Task: estimate the r2SCAN result for a neutral H interstitial in TiAl5 in Cmmm (calculated in a cell of 36 atoms).
Answer: maximum change in position of a host atom 0.071 angstrom

Task: estimate the LDA result for a 2D sheet of VNICl3.
Answer: electron affinity (EA) 5.42 eV

Task: estimate the HSE06 result for the RbPS3(110) surface in Immm (film 5.4 angstroms in thickness).
Answer: surface energy γ 0.06 J/m2

Q: What does HSE03 give for the (10-10) surface of LaScNi2Sn2 in P-3m1 (3.8 Å film)?
A: The calculated energy gap is 0.00 eV.